Ag$_2$Sc$_2$S$_3$Se (C2, no. 5), ε$_{biax}$ = +1% in the (001) plane
functional: DFT-r2SCAN
lowest zone-centre optic mode frequency (negative when imaginary): 27.19 cm⁻¹
⟨ε$_∞$⟩: 6.040
static refractive index n(0) averaged over directions: 2.458

NiPtCu$_8$ (P4/m, no. 83), +1.6% (001) biaxial strain, out-of-plane dimension fixed
functional: DFT-PBEsol
strain energy: 6.905 meV atom⁻¹
half-trace of the in-plane stress tensor (compression negative): 5.691 GPa

HfV$_2$Al$_4$ (I4/mmm, no. 139)
functional: DFT-r2SCAN
average volume per atom: 15.5 Å³/atom

Ti2PtNiGe2 (P-4m2)
functional: BLYP
calculated band-gap energy: 0.33 eV

Cu$_{10}$InSn (C2/m, no. 12), ε$_{biax}$ = -1.6% in the (010) plane
functional: DFT-r2SCAN
a: 7.616 Å
b-axis length: 7.852 Å
c-axis lattice parameter: 5.522 Å
crystallographic density D$_x$: 9.303 g/cm^3
mean nearest-neighbour distance: 2.516 Å
shortest center-to-vertex distance in the Sn coordination polyhedron: 2.613 Å

RbGaC$_2$O$_6$ (R-3, no. 148)
functional: DFT-HSE06
C$_{33}$: 64.29 GPa
C$_{44}$: 17.82 GPa
Voigt-Reuss-Hill Poisson ratio ν$_{VRH}$: 0.283
longitudinal sound velocity v$_l$ (polycrystalline): 5.337 km/s
aggregate shear-wave velocity V$_S$: 2.937 km/s
θ$_D$ from the mean sound velocity: 416.4 K

Zr$_2$Cu$_4$ZnAl (P-3m1, no. 164)
functional: DFT-r2SCAN
density of states within about 0.2 eV of the Fermi energy: 0.377 states/eV per atom

Ag$_2$AsOF$_5$ (Imm2, no. 44)
functional: SevenNet-l3i5 (machine-learned potential)
remark: without LO-TO splitting
highest phonon wavenumber at q = 0 (without LO–TO splitting): 755 cm⁻¹

gupeiite (Fe$_3$Si), -3.6% strain applied along the [110] axis
functional: DFT-r2SCAN
lowest zone-centre optic mode frequency (negative when imaginary): 236.3 cm⁻¹

MgPd5Te (P4/mmm)
functional: DFT-HSE06
remark: doubtful: it includes the strain energy of another functional's geometry
enthalpy of formation: -0.65 eV/atom

Mg2ZrS4 (C2/m)
functional: r²SCAN+D3(BJ)-ATM
⟨ε$_∞$⟩: 5.731
static refractive index n(0) averaged over directions: 2.394

Sc$_2$Au$_2$ZnCu (I4/mmm, no. 139)
functional: PET-MAD-S 1.6 (machine-learned potential)
lowest zone-centre optic mode frequency (negative when imaginary): 33.71 cm⁻¹

CaTlN (P4/nmm, no. 129)
functional: DFT-PBEsol
enthalpy of formation: -0.45 eV/atom

Au$_8$SF$_6$ (R-3, no. 148)
functional: DFT-r2SCAN
calculated lowest direct band-gap energy E$_{dir}$: 0.509 eV

Ca10CuAg (I4/mmm), +1.2% biaxial strain in the (110) plane
functional: DFT-r2SCAN
remark: without LO-TO splitting
highest phonon wavenumber at q = 0 (without LO–TO splitting): 179 cm⁻¹

ordered Ba$_{0.8}$Sr$_{0.2}$Te (R-3m, no. 166), +3.6% strain applied along the [0001] axis
functional: DFT-HSE06
a: 4.877 Å
c-axis lattice parameter: 62.59 Å
crystallographic density D$_x$: 4.926 g/cm^3
mean nearest-neighbour distance: 3.493 Å
shortest center-to-vertex distance in the Ba coordination polyhedron: 3.527 Å
longest Ba–neighbour distance in the first coordination sphere: 3.529 Å